Computed values

| compound | system | method | remark | ¹⁷O quadrupole coupling constant (C_Q) [MHz] | asymmetry η$_Q$ of the quadrupole coupling tensor |
|---|---|---|---|---|---|
| low-density a-InGaZnO$_4$ model with ρ = 5.53 g·cm⁻³ | O atom (neighbours Ga at 1.85 Å (which has 4 O), Ga at 1.86 Å (4 O), In at 2.21 Å (5 O); 2.96 Å from the defect) at an O vacancy holding one H (charge +1; as H on metal; the missing O was bonded to 2 In and 1 Ga; nearest metals Ga at 2.0 Å, In at 2.1 Å, In at 2.7 Å, Ga at 3.0 Å and Zn at 3.3 Å) | LAK on r²SCAN geometries | such values missed their lab check; a learned potential made the glass | 4.18 | 0.72 |
| amorphous In-Ga-Zn oxide (In:Ga:Zn = 1:2:1) | O atom (of a hydroxyl; neighbours Ga at 1.85 Å (which has 4 O), In at 2.13 Å (5 O); H at 0.999 Å; 1.0 Å from the defect) at interstitial H (charge -1; as a hydroxyl; nearest metals Ga at 2.5 Å, Ga at 2.6 Å, Ga at 2.6 Å, In at 2.7 Å and Ga at 3.4 Å) | LAK on r²SCAN geometries | such values missed their lab check; a learned potential made the glass; metals trap two of the electrons, and in HSE06 such forms are almost never as stable as charge +1; includes a lasting rearrangement of the glass; the sign means little, as η is near 1 | 5.07 | 0.95 |